Computed values

Calculations on La3Cs3S3Te2Se (Cm, No. 8) with DFT (PBEsol) yield a hole mass (harmonic mean over directions) of 0.667 m_e, a shear modulus (Hill average) of 18.18 GPa, a Young's modulus (Hill average) of 46.23 GPa, a Poisson's ratio (Hill average) of 0.271 and a longitudinal speed of sound in a polycrystal of 3.438 km/s. Calculations on ordered Au2Sn0.5Si0.5S3 (Cm, No. 8) with r2SCAN meta-GGA yield a hole mass (harmonic mean over directions) of 0.711 m_e. With DFT (PBEsol), we obtain for ScMoN3 (Cmcm) a hole mass (harmonic mean over directions) of 0.527 m_e, a shear modulus (Hill average) of 67.96 GPa, a Young's modulus (Hill average) of 179.7 GPa, a Poisson's ratio (Hill average) of 0.322 and a longitudinal speed of sound in a polycrystal of 7.104 km/s. With DFT-LDA, we obtain for VAu3Te4 (P-43m, No. 215) a hole mass (harmonic mean over directions) of 0.256 m_e. Calculations on Rh3Cu2LiS6 (R-3, No. 148) with r2SCAN meta-GGA yield a hole mass (harmonic mean over directions) of 0.589 m_e and a highest zone-centre vibration of the computed cell of 379.5 cm⁻¹. Calculations on ScPS2Se2 (C2, No. 5) with WC yield a hole mass (harmonic mean over directions) of 1.086 m_e. Calculations on ordered Cd2Ta0.5Nb0.5N3 (C2, No. 5) with HISS (remark: doubtful) yield a hole mass (harmonic mean over directions) of 1.259 m_e. Calculations on KBTiO4 (I-4) with TASK (remark: doubtful) yield a hole mass (harmonic mean over directions) of 2.237 m_e.